DFT results

Calculations on As incorporated on the Si sublattice (next to 4 Si) in ordered Si$_{0.75}$Ge$_{0.25}$ (P$\bar{4}$m2, #115) (1 in 24) with DFT-r2SCAN yield a theoretical widest gap in the density of states around E$_{F}$ of 0.676 eV and a theoretical energy separation between the highest filled and lowest empty states of 0.000 eV.

With SevenNet-l3i5 (machine-learned potential), we obtain for Zr$_{4}$VTa$_{3}$C$_{4}$N$_{4}$ (P3m1, #156) an enthalpy of formation of -0.71 eV per atom.

Calculations on NbTaNaKO$_{6}$ (Pmm2, #25) with vdW-DF2 (remark: doubtful) yield a hole eff. mass (directional harmonic avg.) of 1.641 m0.

Calculations on Cu2ZrP2 (P-3m1) with PET-OMAD-S (machine-learned potential) yield a volume of 15.0 Å³/atom.

With DFT (LDA), we obtain for NaLi2Sb (P63mc) a volume of 21.5 Å³/atom.

Calculations on ordered In$_{0.4}$Ga$_{0.6}$P (Imm2, #44) with PBE+D3(BJ) yield a theoretical electronic band gap of 0.92 eV. In the lab, In0.4Ga0.6P (alloy, F-43m) shows an optical gap of 1.85 eV (continuous film 3-3.5 nm thick on GaP(111), made by In ion implantation and annealing, optical absorption edge extrapolation).

Calculations on neutral H at an interstitial site in Zr$_{4}$HfC$_{2}$N$_{3}$ (Cm, #8) (30-atom cell, from the pure elements) with PET-OMat-S (machine-learned potential) yield a formation energy of 1.12 eV.

Calculations on Si substituting for C (site 2 of 3) in Zr8C3N5 (Cm) (1 in 9) with DFT-PBEsol yield a DOS within ~0.4 eV of E$_{F}$ of 0.285 states/eV per atom.

With WC, we obtain for the (110) surface of CsCl-type RuSi (Pm-3m) (12.5 Å film) a DOS within ~0.2 eV of E$_{F}$ of 0.315 states/eV per atom.

With DFT-PBE, we obtain for SnCs$_{2}$I$_{6}$ (Fm$\bar{3}$m, #225) a B$_{0}$ of 7 GPa.

Calculations on a sheet of Mo2S3Se with WC yield a hole eff. mass (directional harmonic avg.) of 2.497 m0.

Calculations on the tetragonal CsO$_{2}$ (100) surface (8.9 Å film) with PBE+D3 yield a γ$_{surf}$ of 0.30 J m-2.

With DFT-PBE, we obtain for the NiCoGeSi (100) surface (P2$_{1}$, #4) (4.6 Å film) an average nearest-neighbour interatomic distance of 2.286 angstrom, a vertical distance between the film's topmost and bottommost nuclei of 2.694 angstrom and a smallest interatomic separation of 2.278 angstrom.

With DFT (LDA), we obtain for N incorporated on the C sublattice in ZrCu$_{2}$MgC$_{2}$ (P4/mmm, #123) (12.5% N) a DOS within ~0.4 eV of E$_{F}$ of 0.423 states/eV per atom.

With DFT-PBE, we obtain for Ru substituting for Tc in Tc (Fm-3m) (1 in 27) a substitution energy of 0.04 eV.

Calculations on CuSrSb (P6$_{3}$/mmc, #194) with DFT-PBEsol yield an enthalpy of formation of -0.71 eV per atom.